1. CrSi2-type WAl₂: the RPA on two polymorphs (on r2SCAN's orbitals) energy above the other polymorph in the random phase approximation 92 meV per atom
2. L12 hafnium trialuminide (Pm3̄m): the RPA on two polymorphs (on r2SCAN's orbitals) energy above the other polymorph in the random phase approximation 33 meV per atom